Simulation summary

CdCr$_2$VO$_6$ (R3) (R3 chemical order, 100% hetero-pairs) was studied in DFT-r2SCAN, where its volume equals 10.4 Å³ per atom.

lithium tetrachlorogallate (LiGaCl$_4$) (I$\bar{4}$) was studied in DFT-HSE06, where its theoretical band gap equals 6.42 eV.

Mn$_6$Ge$_2$P (P$\bar{6}$2m) (NM calculation) was studied in DFT (LDA) (remark: doubtful: it includes the strain energy of another functional's geometry), where its energy difference ΔE with respect to the ferromagnetically initialised state equals 106.0 meV per Mn atom.

carbon dioxide-III (external pressure of 2 GPa) was studied in rev-vdW-DF2, where its directional harmonic mean hole mass ⟨1/m$_h$*⟩⁻¹ equals 2.420 m₀.

Within rVV10, COS (R3m) is found to have an E$_{form}$ of -0.66 eV/atom.

Within MACE-MPA-0 (machine-learned potential), K$_2$MnBr$_4$ (I4/mmm) (remark: not the ground state) is found to have a bulk modulus K of 17 GPa.

MgTaPd$_6$ (P4/mmm) was studied in DFT-r2SCAN, where its electronic DOS in a window of about ±0.2 eV centered on the Fermi energy equals 0.420 states/eV per atom, its arithmetic mean of the Voigt and Reuss shear moduli equals 75.38 GPa, its Young's modulus E in the Hill approximation equals 197.5 GPa, its elastic constant C$_{11}$ equals 242.0 GPa, its elastic constant C$_{12}$ equals 149.6 GPa and its elastic constant C$_{13}$ equals 138.9 GPa.

Cd$_2$Hg$_3$Te$_5$ (I$\bar{4}$m2) was studied in PET-OMat-S (machine-learned potential) (remark: without LO-TO splitting), where its highest optical phonon frequency at Γ equals 142 cm⁻¹.

Ta$_8$Ru$_3$Zn (P4/mmm) was studied in DFT-HSE06, where its volume equals 16.5 Å³ per atom.

WIr$_2$Co (Ama2) was studied in DFT-PBEsol, where its Debye temperature Θ$_D$ from the average sound velocity equals 429.8 K.

Within PET-OMat-S+D3(BJ) (machine-learned potential), C$_{14}$H$_{16}$As$_2$S$_6$ (P$\bar{1}$) (external pressure of 4 GPa) is found to have a volume of 9.7 Å³ per atom.

W$_3$MoO$_{12}$ (I4mm) ((110)-plane biaxial strain: +2%) was studied in GW (G0W0@r²SCAN), where its theoretical direct band gap equals 1.105 eV.

YAgSi (P63/mmc) was studied in OFR2, where its volume equals 20.2 Å³ per atom.

Within PET-MAD-S 1.6 (machine-learned potential), Fr$_2$PtH$_4$ (I4/mmm) is found to have a volume of 27.5 Å³ per atom.

Within DFT-r2SCAN, Ir$_4$Rh$_5$Ni (P4/mmm) (-1% uniaxial strain parallel to [001]) is found to have an avg. transverse strain ε$_T$ of 0.314 %.

Within DFT-r2SCAN, HgMnSeTe (P$\bar{4}$m2) (remark: not the ground state) is found to have an E$_{form}$ of -0.47 eV/atom.

Within DFT-r2SCAN, Zr$_4$Pd$_5$In (P4/mmm) (+1% uniaxial strain parallel to [110]) is found to have a volume of 18.5 Å³ per atom.

Within DFT-r2SCAN, Zr$_4$B$_2$SbS (P$\bar{6}$m2) is found to have an electronic DOS in a window of about ±0.2 eV centered on the Fermi energy of 0.404 states/eV per atom.

Within MACE-MPA-0 (machine-learned potential), HgCd$_5$S$_4$Te$_2$ (P3m1) is found to have a bulk modulus K of 42 GPa.

Ga4P2AsSb (P3m1) was studied in LAK (remark: doubtful: the gap is so narrow that the bands may be inverted), where its electron band mass equals 0.16 m₀.

Within WC, RhCs2Cl5 (P4/mmm, tetragonal) is found to have a net magnetic moment μ of 0.02 μ_B/atom.

MoFe$_3$ (Pm$\bar{3}$m) was studied in MACE-MPA-0 (machine-learned potential), where its E$_{form}$ equals 0.11 eV/atom.

An isolated sheet of Bi$_2$O$_2$ClBr (-2% equibiaxial in-plane strain) was studied in DFT-r2SCAN, where its lowest Γ-point phonon frequency excluding acoustic modes (imaginary reported as negative) equals 70.93 cm⁻¹.

Within B1WC, trilithium nitride (Li$_3$N) (P6/mmm) (remark: doubtful: it includes the strain energy of another functional's geometry) is found to have a total energy with respect to the Pm$\bar{3}$m structure of -14.87 meV/atom.